Simulation summary

| formula | symmetry | case | measured | functional | remark | result |
|---|---|---|---|---|---|---|
| PtCu$_{2}$Al$_{2}$ | P3m1, #156 | - | - | MACE-MPA-0 (machine-learned potential) | - | bulk modulus B$_{0}$ 124 GPa |
| Ta$_{7}$Nb$_{7}$V$_{7}$C$_{12}$P$_{2}$ | P1, #1 | middle pair | - | DFT-r2SCAN | - | minimum distance between the two phosphorus atoms 4.439 Å |
| MgZn$_{4}$S$_{4}$Te (11-20) surface | R3m, #160 | 7.9 Å thin film | - | DFT-HSE06 | - | VBM depth below vacuum 6.0 eV |
| cobalt monotelluride (CoTe) | P4/nmm, #129 | isolated sheet, 4-layer | - | DFT (LDA) | - | E$_{vac}$ − E$_{F}$ 4.3 eV |
| InGeS$_{3}$ | P-31m, #162 | isolated sheet, 1-layer slab | - | r²SCAN+D3(BJ) | - | CBM depth below vacuum 4.4 eV |
| tin(IV) oxide (SnO$_{2}$) | Fd-3m, #227 | (001) facet, 6.7 Å thin film | bulk SnO2 (tetragonal, P42/mnm): band gap = 3.6 eV | HSE06@PBE | - | calculated lowest direct band-gap energy E$_{dir}$ 2.692 eV |
| Ti$_{2}$Pt$_{3}$Ni$_{3}$ | Pmmm, #47 | $\mathrm{Pt_{Ti}}^{×}$, 32-atom cell, μ$_{i}$ = μ$_{i}$(pure element) | - | DFT-PBEsol | - | formation energy 2.8 eV |
| Bi$_{3}$PS$_{3}$ | P2$_{1}$/m, #11 | - | - | DFT-PBEsol | - | minimum interatomic distance 2.591 Å |
| Cu$_{4}$Ge$_{2}$Se$_{5}$S | P1, #1 | - | - | DFT-PBEsol | - | ΔE$_{f}$ -0.2 eV/atom |
| AgCuSn | I4/mmm | - | - | PET-OMAD-S (machine-learned potential) | without LO-TO splitting | ω$_{max}$(Γ) 182 cm⁻¹ |
| InAlPSb | R3m, #160 | $\mathrm{Va_{P}}^{×}$ (next to 4 Al), 32-site supercell | - | DFT-HSE06 | - | calculated ε(lowest unoccupied) − ε(highest occupied) 0.000 eV |
| Sr$_{2}$MnFeO$_{6}$ | P4/mmm, #123 | $\mathrm{Va_{O}}^{×}$ (next to 1 Fe and 1 Mn), 40-site supercell | - | HSE12s | - | net spin magnetic moment per cell 30 μ_B; max. atomic spin moment m$_{s}$ 4.119 μ_B |